| crystal | symmetry | case | functional | result |
|---|---|---|---|---|
| hexagonal Ti | P63/mmc | migration of the Ru interstitial | r2SCAN | magnetic moment of Ru (at the transition state) 0 μB; relaxation volume (at the transition state) 15.3 Å³; shortest Ru-Ti distance (at the transition state) 2.34 Å |
| W | Im-3m | solute Ru on the (110) surface, unreconstructed, with the step along [1-11], on the vicinal (5 4 -1) surface with terraces 11.6 Å wide, one Ru per 8.2 Å of step, with Ru as an adatom on the terrace | PBEsol | magnetic moment of Ru 0.0 μB |
| Ni2Al3 | P-3m1 | Ru migration by the vacancy mechanism, on Al's site, paired with a vacancy of Al | optB86b-vdW on r2SCAN geometries | magnetic moment of Ru (at the transition state) 0 μB |
| cubic Ag | Fm-3m | Ru substitutional (Ru_Ag) | optB86b-vdW on r2SCAN geometries | magnetic moment of Ru 0 μB |